Computed values

| Crystal | Space group | Method | Remark | Net magnetic moment [μB/atom] |
|---|---|---|---|---|
| cubic Ru3P2 | Pn-3m | r²SCAN | - | 0.00 |
| monoclinic GaReNCl7 | Cm | rev-vdW-DF2 | - | 0.00 |
| KTiO2 | R-3m | r²SCAN+rVV10 | - | 0.00 |
| K3SrPd | P-3m1 | r²SCAN+rVV10 | - | 0.00 |
| monoclinic KPb2SbTe4 | C2/m | r²SCAN+rVV10 | - | 0.00 |
| hexagonal NaMgAs | P63mc | r²SCAN+rVV10 | - | 0.00 |
| monoclinic AuICl2 | C2/m | rev-vdW-DF2 | - | 0.00 |
| monoclinic Sm2VO4(PO4) | C2/m | r²SCAN | 4f moments left out | 0.00 |
| Lu4ReTe2 | R-3m | r²SCAN+rVV10 | - | 0.14 |
| NaBa2O | Cmme | r²SCAN+rVV10 | - | 0.00 |
| rhombohedral YGaCCl2 | R3m | rev-vdW-DF2 | - | 0.00 |
| trigonal SrGaGe | P3m1 | r²SCAN | - | 0.00 |